Calculated properties

At the LDA level, neutral Va_N in cubic Ba4SrB3N6 (Im-3m) (simulation box of 28 atoms) shows an electronic density of states near the Fermi level (within about 0.4 eV) of 0.433 states/eV per atom.

At the HSE12s+SOC level, monoclinic ZnBi2O4(010) surface (C2/m) (3.4 Å thick film) shows an E_vac − E_VBM of 6.75 eV.

According to optPBE-vdW, neutral Pt_Hf (site 1 of 2) in a sheet of Hf3PtS8 (36-atom host supercell, chemical potentials taken from the elemental phases) (remark: doubtful: it includes the strain energy of another functional's geometry) has a formation energy of 4.02 eV.

According to r2SCAN+SOC, neutral Va_La (site 4 of 5) in tetragonal MgLa12In3 (P4/mmm) (simulation box of 32 atoms) has an electronic density of states near the Fermi level (within about 0.4 eV) of 1.238 states/eV per atom.

At the r2SCAN+D3(BJ) level, neutral Va_Se (next to 3 Hg and 1 Zn) in orthorhombic Cd3Hg3Zn2Se8 (Cmm2) (32-atom host supercell, chemical potentials taken from the elemental phases) (remark: doubtful: it includes the strain energy of another functional's geometry) shows a formation energy of 1.99 eV.

At the PET-OMat-S (machine-learned potential) level, tetragonal MnPd3Ga2 (P4/mmm) shows a second-order elastic constant C44 of 43.00 GPa and a Poisson's ratio (Voigt–Reuss–Hill average) of 0.418.

According to GGA-PBEsol, hexagonal Zr6CuAs2 (P-62m) has a heat of formation of -0.71 eV atom⁻¹.

At the HISS level, Au_Sn in hexagonal Cu3Sn (P63/mmc) (1/6 substitution) shows an electronic density of states near the Fermi level (within about 0.4 eV) of 0.213 states/eV per atom.

At the r2SCAN+D3(BJ)-ATM level, neutral Va_Ru in monoclinic Ru2O5 (C2/m) (simulation box of 28 atoms) shows an electronic density of states near the Fermi level (within about 0.4 eV) of 0.512 states/eV per atom.

According to LDA, a (110) film of V5Cr3 (about 8 Å thick, with Ti for the outermost Cr) has a work function Φ of 4.28 eV.

At the r²SCAN level, monoclinic Mg2Si3O8(110) surface (C2/m) (4.7 Å thick film) shows an electron affinity χ of 3.21 eV.

At the HSE06 level, S substituting for Se (site 3 of 4) in HfZr2TaSe8 (P2/m) (1 in 16) shows an electronic density of states near the Fermi level (within about 0.4 eV) of 0.237 states/eV per atom.